Pb₂ZnPtO₆ (No. 146), R3 order with 40% unlike pairs by r2SCAN (remark: doubtful: it includes the strain energy of another functional's geometry) => ΔH_f -1.06 eV atom⁻¹
SnY₂C (No. 194) by SevenNet-l3i5 (machine-learned potential) => ΔH_f -0.60 eV atom⁻¹
PtPdRb₂O₄ (No. 5), C2 order by SevenNet-0 (machine-learned potential) => ΔH_f -0.95 eV atom⁻¹
Y₄AsSb₂Se (No. 74), Imma order with 46% unlike pairs by r2SCAN => ΔH_f -1.69 eV atom⁻¹
Mo₃Ta₅ (No. 123) by BEEF-vdW (remark: doubtful: it includes the strain energy of another functional's geometry) => ΔH_f -0.16 eV atom⁻¹
BaLaO (P4/nmm) by MS-B86bl (remark: doubtful: it includes the strain energy of another functional's geometry) => ΔH_f -1.82 eV atom⁻¹
Ti2CrCN2 (Fmm2) by PET-OMat-S (machine-learned potential) => ΔH_f -1.06 eV atom⁻¹
ordered Sn₁.₅Ge₀.₅C₅ (No. 160) by LDA => ΔH_f 1.33 eV atom⁻¹
Ta2MoCo9 (R3m) by LDA (remark: doubtful: it includes the strain energy of another functional's geometry) => ΔH_f -0.24 eV atom⁻¹
SnAgNi₂ (No. 38) by vdW-DF-cx (remark: doubtful: it includes the strain energy of another functional's geometry) => ΔH_f 0.07 eV atom⁻¹
ordered AlP₀.₈Sb₀.₂ (No. 160) by HSE06 => ΔH_f -0.58 eV atom⁻¹
Pb3ZnTe4 (P-43m) by PET-OMat-S (machine-learned potential) => ΔH_f -0.26 eV atom⁻¹
Ga₂ZnTi₅ (No. 139) by optB88-vdW (remark: doubtful: it includes the strain energy of another functional's geometry) => ΔH_f -0.29 eV atom⁻¹
ZrSPo (Pnma) by r²SCAN+rVV10 => ΔH_f -1.32 eV atom⁻¹
In₂Al₃As₄Bi (No. 119) by r2SCAN => ΔH_f -0.38 eV atom⁻¹
Ta2SnSi3C6 (P1) by HSE06 => ΔH_f 0.61 eV atom⁻¹
Zn₃Hg₄MgSe₈ (No. 156) by r2SCAN => ΔH_f -0.59 eV atom⁻¹
SnLi₂P₂ (No. 164) by HSE06 (remark: doubtful: it includes the strain energy of another functional's geometry) => ΔH_f -0.32 eV atom⁻¹
Hf5RhCo4 (P4/mmm) by r2SCAN => ΔH_f -0.41 eV atom⁻¹
TiTaO4 (I-4m2) by r2SCAN => ΔH_f -3.13 eV atom⁻¹
Cr₄LaSe₈ (No. 166), spins ferromagnetic by WC (remark: doubtful: it includes the strain energy of another functional's geometry) => ΔH_f -0.74 eV atom⁻¹
Pd₂Cu₇La₃ (No. 166) by PBEsol => ΔH_f -0.25 eV atom⁻¹
InAuS₂ (No. 122) by PET-OMat-S (machine-learned potential) => ΔH_f -0.29 eV atom⁻¹
Fe₃ScB₂ (No. 191) by PBEsol => ΔH_f -0.48 eV atom⁻¹